compound & space group & case & method & surface formation energy [J/m2] \\
\hline
Zr4Zn2S & C2/m & (31-1) surface & r2SCAN & 1.35 \\